Ca on Ga's site next to Si on Ga's site in beta-Ga2O3 (C2/m) (in its lowest form at each charge) was studied in HSEsol (remark: not checked against measurements), where its relaxation volume (charge state +1, electron reservoir at the VBM) equals 7.8 Å3 and its trace of the relaxation volume tensor for q = +1, E<sub>F</sub> at the CBM equals 14.9 Å3.
A titanium–vacancy defect pair (Ti<sub>Hf</sub>–v<sub>O</sub>) in HfO<sub>4</sub>Si (I4<sub>1</sub>/amd, tetragonal) (defect charge -2, total spin 1, approximate point group Cs) was studied in DD-PBE0 on HSE06 geometries, where its integrated spin density summed over all Hf sites equals 0.07 electrons, its integrated spin density summed over all O sites equals 0.21 electrons, its integrated spin density summed over all Si sites equals 0.06 electrons and its integrated spin density summed over all Ti sites equals 1.66 electrons.
Within r2SCAN, an B atom inserted into amorphous TiB<sub>2</sub> (seeded in the largest open-volume sites and relaxed, site-averaged) (remark: this method missed its lab check; a learned potential made the glass; the glass settled further at some sites; single hops understate the barrier to diffusion) is found to have an activation energy of the lowest-barrier elementary jump of 1.24 eV and an E<sub>sol</sub> at the saddle point of the easiest hop, referenced to bulk B of 0.96 eV.
An F atom (in F5W; bonded to W; F-W 1.89 Å) of the adsorbed product of the step O-H* + WF6 → O-WF5* + HF on hydroxylated (111) surface of bixbyite-type In<sub>2</sub>O<sub>3</sub> with a bridging OH coverage of 3.4 nm⁻² (adsorbate coverage of 0.56 per nm²) was studied in r2SCAN+rVV10 (remark: the product may have lower forms), where its height z (z = 0 at the top heavy atom of the adsorbate-free surface) equals 2.7 Å.
Within ωB97X-D3(BJ), RhCl(PF3)2 + H2O2 → Rh(OOH)(PF3)2 + HCl (gas-phase protonolysis) is found to have a R_Rh–Cl (reacting bond in reactant 1) of 2.26 Å, a Mayer bond order (MBO) of the reactive Rh–Cl bond in the first reactant of 0.86, a Rh Hirshfeld charge (first reactant) of 0.13 e, a H–O bond length (reacting bond, second reactant) of 0.97 Å and a MBO of the reacting H–O bond in reactant 2 of 0.98.
The reaction O-H* + ZnEt2 → O-ZnEt* + C2H6 (first ligand exchange) on hydroxylated m-HfO<sub>2</sub>(-111) (2.3 terminal OH, 2.3 bridging OH and 2.3 H<sub>2</sub>O per nm²) (1.31 nm² slab cell) was studied in rev-vdW-DF2//r2SCAN+rVV10 (remark: r2SCAN+rVV10 missed its lab check on barriers; other bonds change too), where its activation barrier from the adsorbed state equals 0.55 eV, its TS energy vs. separated reactants equals -0.05 eV, its reverse activation barrier measured from the adsorbed final state equals 1.18 eV and its E<sub>a</sub>,overall incl. desorption (largest energy increase from any state to a later one) equals 0.55 eV.
Within r2SCAN+rVV10, the reaction Si2H6(g) → SiH3* + SiH3* (dissociative adsorption; SiH3 goes to the N atom and SiH3 to the Al atom) at two bonded surface atoms (bare Al and bare N) on bare AlN(10-10) (periodic cell with a 1.23 nm² cross section) (remark: other bonds change too; charges from the smooth valence density) is found to have a total Bader charge of the atoms that came from the gas, at the transition state of -0.05 e.
Gallium diffusion by exchange with a vacancy in Si<sub>2</sub>Zr (Cmcm, orthorhombic) (Si-site substitution with a V_Si partner, c < a < b setting) was studied in r2SCAN (remark: this method missed its lab check), where its extrinsic diffusion activation energy (fixed vacancy concentration) equals 1.42 eV.
Within r2SCAN ΔSCF on r2SCAN+rVV10 geometries, a Mo atom (in F4Mo; bonded to 4 F, and to 2 O of the surface) of reacted MoF6 (split into F4MoO (with O from the slab, on O and Ti) and 2 × F (on Ti)) on bare r-TiO<sub>2</sub>(110) (rutile phase) (adsorbate coverage of 0.87 per nm²) (remark: its lab check passed, but had no case like this; its calibration, in a metal, may not carry over; other products may be lower; less sure, as electrons probably drifted into a level that the hole pulls down; functionals disagree widely; less sure for a transition metal in a compound) is found to have an E<sub>B</sub>(Mo 3d5/2) (adsorbate-free surface E<sub>vac</sub> = 0, calibrated to one experimental line) of 239.01 eV.
Within r2SCAN, an O atom (bonded to 4 In; 2.95 Å from the defect) at an O vacancy holding one H (charge +1; as H on metal; the missing O was bonded to 2 In and 1 Zn; nearest metals Zn at 1.9 Å, In at 2.2 Å, In at 2.5 Å, Zn at 3.2 Å and In at 3.2 Å) in amorphous indium-zinc oxide (5:1 In:Zn) (remark: not checked against measurements; a learned potential made the glass; without the cell's charged background, about 0.2 eV higher per unit of positive charge; with the core hole its sign may differ) is found to have an initial-state oxygen 1s core-electron binding energy minus its mean value in the film without defects of 0.23 eV and an O 1s BE shift (initial state only, same atom, defective minus pristine) of 0.06 eV.
Within HSE06 ΔSCF on r2SCAN geometries, a hydroxyl's O at an O vacancy holding two H (charge +2) in amorphous In-Ga-Zn oxide (In:Ga:Zn = 10:1:1) (remark: a learned potential made the glass; some sites include a lasting rearrangement of the glass) is found to have an O 1s XPS BE shift variability between sites (1 SD, n = 7) of 0.26 eV.
Within r2SCAN ΔSCF on r2SCAN+rVV10 geometries, an F atom (in F5Mo; bonded to Mo, and to 2 La of the surface; F-Mo 1.93 Å, F-surface La 2.84 to 2.87 Å; one of 2 alike) of reacted MoF6 (split into F5MoO (with O from the slab, on La) and F (on La)) on bare hexagonal La<sub>2</sub>O<sub>3</sub>(0001) surface (adsorbate coverage of 0.83 per nm²) (remark: not checked against measurements; other products may be lower; a little less sure, as it converged slowly) is found to have a F 1s binding energy shift relative to F bonded to Mo in gas-phase MoF<sub>6</sub> of -2.26 eV and a final-state effect on the F 1s core-electron binding energy shift from F bonded to Mo in gaseous MoF<sub>6</sub> of -1.04 eV.
An aluminum–iron defect pair (Al<sub>Si</sub>–Fe<sub>i</sub>) in Si (total magnetization (μB): 4 for q = +1, 3 for q = 0) was studied in DD-r2SCAN (remark: from an extrapolated curve; such barriers missed their lab check, and real ones can be far lower), where its classical activation energy for hole capture at charge 0, from the CC diagram equals 0.01 eV.
Selenium replacing nitrogen in beta-N<sub>4</sub>Si<sub>3</sub> (P6<sub>3</sub>/m, hexagonal) (charge +2, spin 1/2, on the N site with 3 Si at a mean 1.73 Å, about C3h symmetry, nucleus: Si with 4 N at 1.72 to 1.78 Å, 3.39 Å from the atom with the most spin, mean of 6 alike) was studied in HSE06, where its net spin within the atom's Voronoi cell equals 0.000 electrons, its l = 0 projected spin population in the atom's PAW sphere equals -0.001 electrons, its N<sub>p</sub>↑ − N<sub>p</sub>↓ in the atom's PAW sphere equals -0.001 electrons and its integrated d spin density inside the atomic PAW sphere equals 0.001 electrons.
Se on F's site in rutile MgF2 (P42/mnm) was studied in G0W0 from r2SCAN + r2SCAN relaxation energies (remark: an unsure finite-size correction; the carriers may be the host's own; a charge may not be stable; the host's gap may be too narrow; not converged with the cell's size; not checked against measurements), where its (3+/4+) defect level above the top of the valence band equals 2.26 eV.
An O atom (bonded to 1 In and 2 Ga; 2.91 Å from the defect) at an O vacancy holding one H (charge -1; as H on metal; the missing O was bonded to 2 In and 2 Ga; nearest metals Ga at 1.8 Å, In at 2.3 Å, In at 2.6 Å, Ga at 3.4 Å and Ga at 3.5 Å) in amorphous In-Ga oxide (In:Ga = 3:1) was studied in r2SCAN (remark: not checked against measurements; a learned potential made the glass; the structure isn't a minimum in HSE06; it may ionize in a larger cell; metals trap two of the electrons, and in HSE06 such forms are almost never as stable as charge +1; includes a lasting rearrangement of the glass; without the cell's charged background, about 0.2 eV higher per unit of positive charge; with the core hole its sign may differ), where its initial-state oxygen 1s core-electron binding energy minus its mean value in the film without defects equals 0.02 eV and its O 1s BE shift (initial state only, same atom, defective minus pristine) equals -0.08 eV.
Within RPBE on rescaled r2SCAN geometries, an excess nitrogen atom in a-Ti<sub>35</sub>Si<sub>22</sub>N<sub>43</sub> (in one cell, at the most stable site, with nearby atoms Si 1.75, Si 1.76, Si 1.77, Ti 2.26 Å away, without zero-point energy) (remark: not checked against measurements; a most stable site has a host atom moved to another place, and a lower one may have been missed; a learned potential made the glass) is found to have a solution energy E<sub>sol</sub> at the lowest-energy site (per atom, referenced to N<sub>2</sub> gas) of -1.32 eV.
Within PBEsol on HSE06 geometries, a regular Si-Si bond with added N (charge -1; 1.0 Å into the Si from the interface; nearest its centre are N at 0.5 Å, Si at 1.6 Å and Si at 1.6 Å) in a stack of nitrided SiO<sub>2</sub>/Si(001) (remark: atoms' shifts narrowly missed their lab check; one small model of the interface) is found to have an initial-state Si 2p core-electron binding energy shift (ΔCEBE) induced by the defect on one atom lying 3.4 Å from its centre, the higher in value of 2 classes at that radius of -0.25 eV, a change in initial-state Si 2p binding energy caused by the defect at one atom 3.5 Å from its centre of -0.57 eV, a change in initial-state Si 2p binding energy caused by the defect at one atom 3.6 Å from its centre of -0.21 eV, a change in initial-state Si 2p binding energy caused by the defect at one atom 3.8 Å from its centre of -0.41 eV, a change in initial-state O 1s binding energy caused by the defect at one atom 3.9 Å from its centre of -1.36 eV and a change in initial-state Si 2p binding energy caused by the defect at one atom 4.0 Å from its centre of -1.02 eV.
the aqueous [Bi(C<sub>6</sub>H<sub>4</sub>O<sub>2</sub>)<sub>2</sub>]⁻ ion (distorted seesaw, singlet, ligand bound by 4 phenolic O; ligand, in any protonation state: catecholate) was studied in B3LYP-D4/C-PCM with no outer waters, where its shortest bond length from Bi to the ligand's phenolic O equals 2.199 Å and its longest bond length from Bi to the ligand's phenolic O equals 2.281 Å.
a Si₃≡C• centre near the nitrided SiO<sub>2</sub>/4H-SiC interfaces on the polar faces (0.9 Å into the 4H-SiC from interface 2, the C face, (000-1), of 4H-SiC against nitrided SiO2, total charge 0, reaction: C-H + H′2 → C-H′ + HH′) was studied in r2SCAN+rVV10 (remark: one path at one site in one model; the same calculation in HSE06 missed its lab check), where its forward barrier height equals 2.44 eV, its activation energy for the reverse reaction, E<sub>a</sub>,r equals 2.45 eV and its energy of the final state relative to the initial state equals 0.00 eV.
Within PBEsol + Landauer transport, C at the Σ5 (310)[001] symmetric tilt grain boundary in bcc W (interstitial, 1.26 solute atoms per nm²) (remark: the same calculation in r2SCAN missed its lab check on pure metals' clean boundaries; may not be converged) is found to have an increase in resistance-area product over the clean boundary of 0.010 fΩ m², a RA product of 1.04 fΩ m², an average electron reflection coefficient of 49.7 % and a Landauer conductance divided by cross-sectional area of 0.4783 ×10¹⁵ S/m².
Ni/Si-terminated NiSi(010) with one Si atom 3.3 Å below the surface replaced by Nb (b < a < c setting) was studied in rev-vdW-DF2, where its Nb height above the topmost atoms of the clean surface equals -2.99 Å, its Nb displacement from the ideal lattice site equals 0.56 Å, its shortest Nb–Ni distance equals 2.48 Å, its shortest Nb–Si distance equals 2.60 Å, its Bader charge of the niobium atom equals 1.09 e and its maximal displacement magnitude among host atoms equals 0.90 Å.
Within harmonic transition-state theory on RPBE//rev-vdW-DF2, the elementary step SiH<sub>2</sub>Cl<sub>2</sub>* → SiHCl<sub>2</sub>* + H* on the Si-terminated (111) surface of NiSi<sub>2</sub> at a preadsorbed Si coverage of 15.6 nm⁻² (simulation cell of 1.15 nm² in the surface plane) is found to have a log10 of the probability of reaction per surface impingement from the gas at 300 °C of -13.3.
Within PBEsol + non-self-consistent spin-orbit coupling on rescaled r2SCAN geometries, a free-standing 1.87 nm thick (110) film of OsSi (Pm-3m) (9 atomic layers, 300 K, current along [001]) (remark: not checked against measurements) is found to have a ballistic electrical conductance per unit transverse length of 14.3 G₀/nm, a ballistic conductance per unit area of 0.592 ×10¹⁵ S/m², a ratio of ballistic conductance per cross-sectional area to that of the bulk of 1.67 and a (σ/τ)/(σ/τ)_bulk at equal constant τ of 1.01.